{"formula": "NaFe2BiO6", "sg": "#146", "xc": "r2SCAN+rVV10", "largest local spin magnetic moment μ_spin [μB]": 3.687}
{"formula": "Rb2AuCl", "sg": "#166", "case": "Se incorporated on the Cl sublattice, 1 of 7 replaced", "xc": "r²SCAN", "remark": "doubtful: two programs disagree under PBEsol", "largest local spin magnetic moment μ_spin [μB]": 0.817}
{"formula": "MgMn2Cl6", "sg": "#12", "xc": "r2SCAN+rVV10", "remark": "not the ground state", "largest local spin magnetic moment μ_spin [μB]": 4.566}
{"formula": "MgSc2Co", "sg": "#123", "xc": "HSE06", "largest local spin magnetic moment μ_spin [μB]": 1.691}
{"formula": "Fe2Pt", "case": "(001)-oriented slab, t ≈ 11 Å, outermost Fe atoms replaced with Cu", "xc": "GGA-PBEsol", "largest local spin magnetic moment μ_spin [μB]": 2.855}
{"formula": "Sr4Ir2O9", "sg": "#164", "xc": "HSE06", "largest local spin magnetic moment μ_spin [μB]": 1.190}
{"formula": "inverse Heusler Fe2CoSi", "case": "Rh incorporated on the Co sublattice, 1 of 8 replaced", "xc": "HSE03", "largest local spin magnetic moment μ_spin [μB]": 3.094}
{"formula": "Ba2NiB2O6", "sg": "#12", "xc": "GGA-PBEsol", "largest local spin magnetic moment μ_spin [μB]": 1.606}
{"formula": "KNdW2O8", "sg": "#12", "xc": "PBEsol+SOC", "largest local spin magnetic moment μ_spin [μB]": 2.763, "maximum on-site orbital magnetic moment (absolute value) [μB]": 2.105}
{"formula": "(110)-oriented Ca4FeO5 surface", "sg": "#87", "case": "10.4 Å thick film", "xc": "GGA-PBEsol", "remark": "doubtful: the result may have an error that comes from the set-up or the analysis", "largest local spin magnetic moment μ_spin [μB]": 3.345}
{"formula": "CrAsTe", "sg": "P213", "case": "(001) surface, 12.5 Å film", "xc": "HSE06", "largest local spin magnetic moment μ_spin [μB]": 3.264}
{"formula": "Rb2AcLaS4", "sg": "#10", "case": "Sb incorporated on the S sublattice (next to 2 Ac, 1 La and 3 Rb), 1 of 16 replaced", "xc": "r²SCAN", "remark": "doubtful", "largest local spin magnetic moment μ_spin [μB]": 0.543}